At the PBEsol level, Y/H co-substituted polar orthorhombic HfO2, Y at 6.25% of the cation sublattice and H at 3.12% of the anion sublattice (fully relaxed at zero stress, one Hf30Y2O62H2 special quasirandom structure, uniform switching path that exchanges the polar and spacer layers) (remark: not checked against measurements) shows an energy of the switched state relative to the initial state, with the dopant sites unchanged of 23.1 meV per formula unit and a Ps along c (ΔP/2) of 51.4 μC/cm2. At the PBEsol level, S-substituted polar orthorhombic Hf0.5Zr0.5O2 (Pca2_1) with S on 1.56% of the anion sites (fully relaxed at zero stress, one Hf16Zr16O63S special quasirandom structure, uniform switching path that exchanges the polar and spacer layers) (remark: not checked against measurements) shows an energy of the switched state relative to the initial state, with the dopant sites unchanged of 22.2 meV per formula unit and a Ps along c (ΔP/2) of 53.8 μC/cm2. At the PBEsol level, Y/Ta co-substituted Pca2₁ Hf0.5Zr0.5O2 (Y on 6.25% of cation sites, Ta on 6.25% of cation sites) ((001) layer under equibiaxial strain of +2%, one Hf14Zr14Y2Ta2O64 special quasi-random cell, domain-wall-free polarization reversal through the tetragonal phase) (remark: not checked against measurements; the tetragonal structure is no minimum here, so the path may pass by others) shows an energy of the switched state relative to the initial state, with the dopant sites unchanged of -4.0 meV per formula unit and a Ps along c (ΔP/2) of 45.7 μC/cm2.